Calculated properties

Calculations on a (100) film of Co2Ge (about 7 Å thick, with Pt for the outermost Co) with HISS yield a computed band gap of 0.00 eV.
Calculations on monoclinic FeSbSe(001) surface [P2$_{1}$/c, monoclinic] (11.3 Å thin film) with r2SCAN+rVV10 (remark: doubtful) yield a work function of 4.66 eV.
Calculations on the (010) surface of Be2HgZnSe4 [Cm] (5.8 Å film) with r²SCAN yield an electron affinity of 3.84 eV.
Calculations on orthorhombic Cu$_{2}$GeSe$_{3}$ [Cmc2$_{1}$, orthorhombic] with GGA-PBEsol yield an onset of strong absorption (10 per μm) of 0.867 eV, a reflectance at 589 nm of 36.83 %, a refractive index at 589 nm of 3.231, an extinction coefficient at 589 nm of 1.599, a refractive index at 193 nm of 2.216 and an extinction coefficient at 193 nm of 1.888.